Simulation summary

With rev-vdW-DF2, we obtain for the elementary step HI* + Cl* ⟶ HCl* + I* on Cl-precovered Ru(0001) at 7.9 Cl per nm² (lateral cell area: 1.02 nm²) (remark: this method missed its lab check on clean surfaces' barriers; the barrier may be too high, as the path starts above the reactants' lowest state; it binds differently on the clean surface) a coverage-induced shift of the transition-state energy from its clean-surface value, both relative to the gas phase of 2.79 eV.